When BaCu3O4 (space group Cmmm) (+2% biaxial strain in the (001) plane) is calculated with LDA, the d_max from O to its first coordination shell is 1.969 angstrom and the out-of-plane strain ε_⊥ for the (001) orientation is -2.371 %.